First-principles data

HSE06 hybrid DFT run on Nb3O7Cl (Pnma) finished: computed least direct gap = 3.35 eV, computed band gap with spin-orbit coupling = 3.34 eV
r2SCAN+rVV10 run on Sr2N (R-3m) finished: permittivity at 633 nm (ε1) = 5.8, permittivity at 633 nm (ε2) = 3.7
r2SCAN meta-GGA run on Sr3Al2Si4 (C2/m) (remark: metallic, and in good metals electrons carry most of the heat) finished: bulk over shear modulus = 1.39, longitudinal sound speed = 5.86 km/s, transverse sound speed = 3.55 km/s, mean sound speed = 3.92 km/s, Debye temperature = 404 K, minimum lattice thermal conductivity = 0.86 W/(m K)
r2SCAN meta-GGA run on NaAgGaF6 (P42nm) finished: net magnetic moment = 0.00 μB per atom